Computed values

Formula & Space group & Case & Method & Lowest optical phonon at the zone centre (negative if imaginary) [cm⁻¹] \\
\hline
scandium hafnium phosphide ScHfP$_{2}$ & R-3m & - & DFT-r2SCAN & 153.8 \\
LiAgCrO4 & I-4 & - & MACE-MPA-0 (machine-learned potential) & 67.22 \\
CoCu$_{3}$Sn$_{4}$ intermetallic & P-3m1 & - & MACE-MPA-0 (machine-learned potential) & 59.24 \\
Cu$_{6}$AgAuZn$_{4}$ intermetallic & I4/mmm & - & PET-OMat-S (machine-learned potential) & 29.42 \\
hafnium zirconium molybdenum silicide HfZr$_{4}$MoSi$_{4}$ & P4/m & - & MACE-MPA-0 (machine-learned potential) & 78.23 \\
W2Ge3 & C2/m & - & PET-OMAD-S (machine-learned potential) & 67.17 \\
cesium sodium zirconium selenide Cs$_{2}$Na$_{2}$ZrSe$_{4}$ & C222 & - & SevenNet-0+D3(BJ) (machine-learned potential) & 25.18 \\
Hg$_{2}$PoTe & P4/mmm & uniaxially strained by +3% along [110] & DFT-PBEsol & 13.05 \\
SnClF3 & Cmcm & at 4 GPa & HSE06+D3 & 38.26 \\
CoPt intermetallic & P4/nmm & - & MACE-MPA-0 (machine-learned potential) & 76.65 \\
Ni$_{2}$CuAl intermetallic & P4/mmm & - & DFT-HSE06 & 168.3 \\
Mn3SnGe2 & P6/mmm & - & DFT (LDA) & 100.6 \\